trigonal MoSrKF6 [No. 163]; r2SCAN+U shifted to the HSE06 gap; refractive index at 589 nm (E ⊥ c): 1.49; refractive index for 589 nm light polarised parallel to the c-axis: 1.46
cubic AuNi4La [No. 216]; r2SCAN; La 5d orbital occupancy per atom: 2.8; centroid of the occupied La 5d PDOS (E_F = 0): -2.73 eV; La 4f orbital occupancy per atom: 0.3; centroid of the occupied La 4f PDOS (E_F = 0): -1.82 eV; Ni 3d orbital occupancy per atom: 8.8; centroid of the occupied Ni 3d PDOS (E_F = 0): -1.44 eV
monoclinic CuHf3Si3 [No. 12]; r2SCAN; elastic constant C11: 306 GPa; elastic constant C12: 109 GPa; elastic constant C13: 74.8 GPa; elastic constant C22: 252 GPa; elastic constant C23: 122 GPa; elastic constant C33: 294 GPa
triclinic Fe2Na2Br7 [No. 1]; r2SCAN+U+rVV10; distance between the nearest iron and bromine atoms: 2.33 angstrom; distance between the nearest sodium and bromine atoms: 2.84 angstrom